[DFT (r2SCAN)] InGaZnO4 in the amorphous phase, O atom (bonded to 1 In and 3 Zn; 2.93 Å from the defect) at an O vacancy holding one H (charge -1; as H on metal; the missing O was bonded to 2 Ga and 1 Zn; nearest metals Zn at 1.6 Å, Ga at 1.8 Å, Ga at 1.9 Å, Zn at 3.2 Å and In at 3.3 Å) (remark: not checked against measurements; a learned potential made the glass; it may ionize in a larger cell; metals trap two of the electrons, and in HSE06 such forms are almost never as stable as charge +1; without the cell's charged background, about 0.2 eV higher per unit of positive charge; with the core hole its sign may differ): initial-state O 1s binding-energy shift (relative to its element's mean in the defect-free film) = 0.05 eV, initial-state O 1s binding-energy shift (relative to the same atom without the defect) = 0.01 eV